Calculations on the Mössbauer hyperfine parameters of 193Ir in BCuInIr2 (P4/mmm, no. 123) with r²SCAN yield an isomer shift against Ir metal (Ir) of -0.91 mm/s. With r²SCAN, we obtain for the Mössbauer hyperfine parameters of 193Ir in Cs2Cu3F12Ir (R-3m, no. 166) an isomer shift against Ir metal (Ir) of -1.69 mm/s. Calculations on the 193Ir Mössbauer spectrum of NiRuRhIr (R3m) with r²SCAN yield an isomer shift against Ir metal (Ir) of 0.69 mm/s. With r²SCAN, we obtain for the Mössbauer hyperfine parameters of 193Ir in Bi2In8Ir (P-1, no. 2) an isomer shift against Ir metal (Ir) of -0.57 mm/s. With r²SCAN, we obtain for the Mössbauer hyperfine parameters of 193Ir in Ga5Ir2Y (Immm, no. 71) an isomer shift against Ir metal (Ir) of 0.55 mm/s. Calculations on the Mössbauer hyperfine parameters of 193Ir in IrMg3 (Pnma, no. 62) with r²SCAN yield an isomer shift against Ir metal (Ir) of 1.25 mm/s. Calculations on the Mössbauer hyperfine parameters of 193Ir in Al4CaIr2Ni (R-3m, no. 166) with r²SCAN yield an isomer shift against Ir metal (Ir) of 0.88 mm/s. With r²SCAN, we obtain for the Mössbauer hyperfine parameters of 193Ir in IrLa2Pt3Si4 (P-4m2, no. 115) an isomer shift against Ir metal (Ir) of -0.21 mm/s. With r²SCAN, we obtain for the 193Ir Mössbauer spectrum of Ti2IrPt (P4/mmm) an isomer shift against Ir metal (Ir) of 1.43 mm/s. With r²SCAN, we obtain for the 193Ir Mössbauer spectrum of LaRuIrP2 (P4/nmm) an isomer shift against Ir metal (Ir) of 0.58 mm/s. Calculations on the Mössbauer hyperfine parameters of 193Ir in IrRu6V5 (Immm, no. 71) with r²SCAN yield an isomer shift against Ir metal (Ir) of 1.06 mm/s. Calculations on the Mössbauer hyperfine parameters of 193Ir in IrPt2Zn3 (Cmmm, no. 65) with r²SCAN yield an isomer shift against Ir metal (Ir) of -1.37 mm/s. With r²SCAN, we obtain for the Mössbauer hyperfine parameters of 193Ir in Ir2PtRh6 (C2/m, no. 12) an isomer shift against Ir metal (Ir) of 0.58 mm/s. With r²SCAN, we obtain for the 193Ir Mössbauer spectrum of Zr2Mo3Ir (P63/mmc) an isomer shift against Ir metal (Ir) of 1.49 mm/s. With r²SCAN, we obtain for the 193Ir Mössbauer spectrum of Ca3IrCu2 (Pnma) an isomer shift against Ir metal (Ir) of 1.96 mm/s. Calculations on the Mössbauer hyperfine parameters of 193Ir in CrIr3Y2 (R-3m, no. 166) with r²SCAN yield an isomer shift against Ir metal (Ir) of 1.23 mm/s.